Computed values

## Te in P212121, (010) surface, 12.7 Å film
HISS+SOC results
calculated bandgap energy: 0.7 eV
measured: bulk Te (P3121): band gap = 0.34 eV (298 K)

## Ni2AuSn4 in R-3m, (11-20) surface, 6.3 Å film
HSEsol results
remark: doubtful: it includes the strain energy of another functional's geometry
E_surf: 1.0 J m⁻²

## Sr₂FeAuO₆ in R3̄, rhombohedral, Ca_Sr defect, 1 in 6
DFT-HSE06 results
remark: not the ground state; doubtful: it includes the strain energy of another functional's geometry
substitution energy E_sub: 0.1 eV

## Ba₄Sc₂TaSnO₁₂ in I4/mmm, tetragonal
DFT-PBEsol results
bulk modulus: 147 GPa

## Zr2Ta2AlC3 in P3m1, neutral Al vacancy (next to 6 Al and 6 Zr), 48-atom cell, from the pure elements
DFT-PBEsol results
defect formation enthalpy ΔHf: 3.1 eV

## Sn3Ge2Si in Pmm2, P substituting for Si (site 1 of 2), 1 in 4
DFT-HSE06 results
substitution energy E_sub: 0.3 eV

## RbAuCdS₂ in Pcca, orthorhombic, neutral Au_Cd defect, 40-atom cell
r²SCAN+D3(BJ) results
total spin magnetic moment of the cell: 1 μB
largest atomic spin magnetic moment: 0.216 μB

## TiNi in P4/nmm
rev-vdW-DF2 results
DOS within ~0.4 eV of EF: 1.173 states/eV per atom

## Ag₃BiSe₄ in C2/m, monoclinic
mBEEF results
DOS within ~0.4 eV of EF: 0.379 states/eV per atom

## CaCr₂B₆ in Immm, orthorhombic, neutral Ca_Cr defect, 27-atom cell
r²SCAN+rVV10 results
DOS within ~0.4 eV of EF: 0.348 states/eV per atom

## In₂Ga₃As₃Sb₂ in Imm2, orthorhombic, (100) facet, 6.3 Å film
PET-OMat-S+D3(BJ) (machine-learned potential) results
E_surf: 0.6 J m⁻²

## CoCu in R3̄m, rhombohedral, (101̄1) facet, 8.5 Å film
DFT-HSE06 results
largest atomic spin magnetic moment: 2.068 μB